Simulation summary

Q: What does HSE06 give for the (010) surface of Zr3Ir2NiZnAl2 (Amm2) (12.2 Å film)?
A: The calculated electronic band gap is 0.00 eV.

Task: estimate the r2SCAN result for the Au2 Ge2 Mg1 Sr1 (11-20) surface (P-3m1, no. 164) (4.4 Å film).
Answer: calculated electronic band gap 0.00 eV

Task: estimate the r2SCAN+SOC result for the Ag1 Al5 (10-10) surface (P-3m1, no. 164) (12.4 Å film).
Answer: calculated electronic band gap 0.00 eV

Task: estimate the HSE06 result for the Ni1 Si2 Sr1 (11-20) surface (R3m, no. 160) (7.8 Å film).
Answer: calculated electronic band gap 0.00 eV

Q: What does r2SCAN give for the (110) surface of TaAu4 (I4/mmm) (4.1 Å film)?
A: The calculated electronic band gap is 0.00 eV.

Q: What does HSE06 give for the Ca1 Cu4 Zn4 (101) surface (I4/m, no. 87) (3.8 Å film)?
A: The calculated electronic band gap is 0.00 eV.

Task: estimate the HSE06 result for the Cu2 Mg1 Se2 (11-20) surface (R-3m, no. 166) (11.7 Å film).
Answer: calculated electronic band gap 1.58 eV

Q: What does LDA give for the (101) surface of AgCu4Zn5 (P4/mmm) (11.2 Å film)?
A: The calculated electronic band gap is 0.00 eV.

Task: estimate the HSE06 result for a slab cut parallel to the (100) plane of Al1 Ca1 Mg1 Pt2 (about 10 Å thick, with Zn for the outermost Al).
Answer: calculated electronic band gap 0.00 eV

Q: What does HSE06 give for the Ir3 Pt1 (100) surface (I4/mmm, no. 139) (3.8 Å film)?
A: The calculated electronic band gap is 0.00 eV.

Q: What does LMBJ give for Cd5Se2STe2 (Imm2)?
A: The calculated electronic band gap is 1.47 eV.

Task: estimate the HSE12 result for the Ba1 Mg1 O5 Y2 (100) surface (Immm, no. 71) (5.6 Å film).
Answer: calculated electronic band gap 3.46 eV

Q: What does r2SCAN give for O6 Pd1 Pt1 Sr1 (P312, no. 149)?
A: The calculated electronic band gap is 0.00 eV.

Task: estimate the HSE06 result for Nb2N3 (Pnma).
Answer: calculated electronic band gap 0.00 eV

Q: What does HSE06 give for the Ru5 Sc4 Zr1 (110) surface (P4/mmm, no. 123) (9.0 Å film)?
A: The calculated electronic band gap is 0.00 eV.

Task: estimate the HSE06 result for a (100) film of AgAl (about 9 Å thick ({110} on the underlying cubic axes), with Sn for the outermost Al).
Answer: calculated electronic band gap 0.00 eV

Task: estimate the r2SCAN+D3(BJ)-ATM+SOC result for the C2 Nb2 V1 (001) surface (C2/m, no. 12) (16.5 Å film).
Answer: calculated electronic band gap 0.00 eV

Task: estimate the HSE06 result for the (001) surface of Ti5Ir6Zn (Immm) (18.5 Å film).
Answer: calculated electronic band gap 0.00 eV

Task: estimate the PBEsol result for Ge2 Pd2 Pt1 Si1 Ti3 (Amm2, no. 38).
Answer: calculated electronic band gap 0.00 eV

Task: estimate the r2SCAN result for the Hf1 N5 Nb1 Zr3 (110) surface (I4mm, no. 107) (4.5 Å film).
Answer: calculated electronic band gap 0.00 eV

Q: What does CAM-B3LYP give for Ag1 Al1 O8 Se2 (C2/m, no. 12)?
A: The calculated electronic band gap is 7.00 eV.

Q: What does r2SCAN+rVV10 give for As2 Ba1 Mn1 O8 (C2/m, no. 12) (remark: not the ground state)?
A: The calculated electronic band gap is 1.84 eV.

Task: estimate the HSE06 result for the Ag1 Sc1 Y2 (110) surface (P4/mmm, no. 123) (9.9 Å film).
Answer: calculated electronic band gap 0.00 eV

Task: estimate the PBEsol result for Ag2Zn2InGaS6 (P1) (remark: doubtful: it relaxed to a cell whose proportions differ from the given one's by over 8%).
Answer: calculated electronic band gap 0.49 eV